{"compound": "AuAl2", "space_group": "Fm-3m, No. 225", "system": "Mg diffusion by exchange with a vacancy, on the Al sublattice, in a pair with one Al vacancy", "method": "optB86b-vdW on r2SCAN geometries", "remark": "not checked against measurements", "solute–vacancy binding energy (positive = attractive) [eV]": 0.08}
{"compound": "otherwise H-terminated 3C-SiC(001)-(2×1) surface", "system": "reaction C2H4(g) → C2H4* (addition to dangling bonds; one C atom bonds to each site) at the two atoms of one dimer (bare Si and bare Si), lateral cell area of 1.52 nm²", "method": "RPBE//r2SCAN+rVV10", "remark": "not checked against measurements", "reaction energy relative to the separated reactants [eV]": -1.95}
{"compound": "Si3N4 capped with SiO2", "system": "Si atom (bonded to 4 N at 1.66 to 1.74 Å; 3.1 Å from the defect's centre; 6.8 Å into the amorphous Si3N4 from the other interface) at an N vacancy (charge -3; 4.6 Å into the amorphous Si3N4 from the interface) in a stack", "method": "PBEsol ΔSCF on HSE06 geometries", "remark": "atoms' shifts narrowly missed their lab check; one small model of the interface; atoms move off their sites; the frozen core made Si's shifts 12% too large in test molecules", "defect-induced shift in the Si 2p binding energy of the same atom [eV]": -2.83, "initial-state Si 2p binding energy shift relative to the same atom in the defect-free structure [eV]": -2.82, "final-state component of the Si 2p CLS vs. the same atom in the defect-free cell [eV]": -0.01}
{"compound": "reaction Ru(Me-amd)2(CO)2* → Ru(Me-amd)(CO)2* + Me-amd* on Ru(0001) precovered with 1.3 Me-amd per nm²", "system": "1.59 nm² cell, Me-amd: N,N'-dimethylacetamidinate", "method": "harmonic transition-state theory on RPBE//rev-vdW-DF2", "remark": "the search may have missed a lower arrangement of the layer; may be too fast, as any rise to the separated fragments isn't counted", "log₁₀ of the forward rate constant kf (s⁻¹) at 200 °C": 10.1, "log₁₀ of the forward rate constant kf (s⁻¹) at 300 °C": 10.6, "log₁₀ of the forward rate constant kf (s⁻¹) at 400 °C": 11.0, "log10 of the reactive uptake coefficient at 300 °C, excluding site blocking by the layer": -14.2}
{"compound": "wurtzite ZnO", "system": "S_O-Na_Zn complex, charge +3, C1 but nearly Cs symmetry, local vibrational mode: the 2nd highest of 6 found about its light atoms, an asymmetric O-S-O stretch", "method": "DFT (r2SCAN)", "remark": "its lab check passed, but had no case like this; further local modes may be missing", "isotopic shift of the harmonic frequency on replacing the defect's ³²S with ³⁴S [cm-1]": -7.7}
{"compound": "bare (111)-oriented platinum surface", "system": "C atom (in C5O5W; bonded to O and W, and to Pt of the surface; one of 3 alike) of the adsorbed product of the step W(CO)6 → W(CO)5* + CO*, surface concentration Γ = 0.94 nm⁻²", "method": "r2SCAN on r2SCAN+rVV10 geometries", "remark": "the program warned about the relaxation's electronic state; the product may have lower forms", "net Bader charge of the carbon atom in the ground state [e]": 0.80, "Bader charge of C with the core hole (hole charge included) [e]": 0.16, "increase in the adsorbate's Bader electron population with the core hole (an overestimate of the charge transfer)": 0.99, "initial-state C 1s CLS range over like atoms (max − min) [eV]": 0.20}
{"compound": "first intermediate (IM1) of the aqueous Ti(OH)3-OTi(OH)3 + H2SO4 reaction (Ti–O cleavage, TiO2 cluster model)", "system": "3 further explicit waters, etchant at 1 mol/L, its parts already together, a path on which the metal first binds the new group; at this point: with the bond whole and a new group other than water on the metal", "method": "B3LYP-D4/C-PCM", "Ti–O_LG distance (LG: leaving group) [Å]": 1.911}
{"compound": "Cl/Mo(100) at a coverage of 1.3 atoms/nm²", "system": "recoil ejection of MoCl from the surface, outward-normal kick to the whole MoCl group incl. shared ligands, 9 Mo-Mo and 1 Cl-Mo bonds to the surface, Mo 2.11 Å below the highest atom, 0.79 nm² cell, 0 K, single trajectory at 8.232 eV recoil", "method": "r2SCAN molecular dynamics", "potential energy change at 15.9 fs [eV]": 1.35, "potential energy change at 33.59 fs [eV]": 2.94, "potential energy change at 53.54 fs [eV]": 4.09, "potential energy change at 76.5 fs [eV]": 5.02, "potential energy change at 101.5 fs [eV]": 5.71, "potential energy change at 131 fs [eV]": 6.26}
{"compound": "α-Al2O3", "space_group": "R-3c", "system": "F on O's site next to Hf on Al's site, charge -1, spin 1/2, about C1 symmetry, nucleus: Al with 5 O at 1.81 to 2.05 Å, 2.68 Å from the atom with the most spin", "method": "DD-PBE0 on HSE06 geometries", "²⁷Al quadrupolar coupling constant [MHz]": -9.97, "integrated spin magnetization in the atom's Voronoi volume [electrons]": 0.123}
{"compound": "Pmc21 MgZnO2 doped with 2.6×10^21 cm^-3 Hf on Zn sites (12.5% substitution)", "system": "ordered alloy, periodically repeated neutral dopants, lattice constants fixed at the undoped r2SCAN values, no SOC", "method": "TASK on r2SCAN geometries", "remark": "not checked against measurements; the host is distorted throughout the cell", "doping-induced shift of the lowest VBM-derived level [eV]": -0.496, "spectral weight w of the lowest-lying state split from the VB edge [%]": 13, "shift of the second-lowest VBM sublevel (doped − undoped) [eV]": -0.125, "weight of the second-lowest split VBM level in the spectral function [%]": 49}
{"compound": "Ti(OMe)4 adsorbed on bare monoclinic ZrO2(-111)", "system": "undissociated, 0.75 molecules/nm²", "method": "rev-vdW-DF2//r2SCAN+rVV10", "remark": "not checked against measurements; counts from the monomer, though the vapour can be largely dimers", "electronic adsorption energy ΔE_ads, exothermic negative [eV]": -3.19}
{"compound": "alpha-GaN", "system": "Vac_N-Mn_Ga complex, charge +1, spin 2, about Cs symmetry, nucleus: Ga with 4 N at 1.93 to 1.98 Å, 3.12 Å from the atom with the most spin, mean of 2 alike", "method": "hybrid DFT (HSE06)", "nuclear quadrupole coupling constant (NQCC) of gallium-69 [MHz]": 12.3, "asymmetry parameter η": 0.43, "integrated spin magnetization in the atom's Voronoi volume [electrons]": 0.002, "integrated s spin density inside the atomic PAW sphere [electrons]": 0.002}
{"compound": "a-In-Ga-O (cation ratio In:Ga = 2:1)", "system": "O atom (neighbours Ga at 1.90 Å (which has 5 O), Ga at 2.01 Å (5 O), In at 2.10 Å (6 O), In at 2.33 Å (6 O)), melt-quench model no. 8, without defects", "method": "LAK ΔSCF on r2SCAN geometries", "remark": "not checked against measurements; a learned potential made the glass", "ΔBE(O 1s) relative to the O mean in the defect-free film [eV]": 0.38}
{"compound": "short-circuited RuO2(100)/Hf0.5Zr0.5O2(001)/RuO2(100) capacitor with a polar Pca2_1 film and O-terminated electrodes", "system": "10 cation planes thick, ordered alloy, rutile RuO2 strained to fit the film, abrupt single-domain model, polarization counted from cubic fluorite", "method": "LDA on r2SCAN+rVV10 geometries", "remark": "the same calculation in r2SCAN+rVV10 missed its lab check; sensitive to spin; includes any change in the interface's bonding", "electron barrier change ΔΦn upon polarization switching (away from the electrode minus toward it) [eV]": 1.48}
{"compound": "Ga-Gd co-doped wurtzite AlN with 12.5% Ga and 12.5% Gd on the cation sites", "system": "zero stress, one Al36Ga6Gd6N48 SQS supercell, coherent switching path through the planar layered-hexagonal structure", "method": "r2SCAN+rVV10", "half the switched polarization along c [μC/cm2]": 125.6, "average displacement of the anions with respect to the cations [Å]": 1.196, "effective charge per anion over the polarisation reversal path [e]": -2.97}
{"compound": "OH adsorbed on bare tetragonal W2N(001), of the β-Mo2N type", "system": "coverage 0.68 per nm², intact", "method": "RPBE", "remark": "the same calculation in r2SCAN+rVV10 missed its lab check; the clean slab may have lower forms; the surface is metastable, as it has a lower form; a bond of the surface opens", "electronic adsorption energy ΔE_ads, exothermic negative [eV]": -3.73}